Calculated properties

compound; space group; case; theory; result
ordered Ga0.5Al0.5; R-3m; -; PET-OMat-S (machine-learned potential); heat of formation 0.04 eV per atom
Ag5 In4 Sn1; Cm; (010) in-plane biaxial strain of -2%; PBEsol; "DOS near EF (about ±0.2 eV) 0.332 states/eV per atom; average in-plane stress (tensile positive) -0.865 GPa"
Mo2 P4 Ta1 W1; Pmm2; -; MACE-MPA-0 (machine-learned potential); bulk elastic modulus 243 GPa
I6 Na1 Pb2 Rb1; P4/mmm; -; SevenNet-l3i5 (machine-learned potential); heat of formation -0.93 eV per atom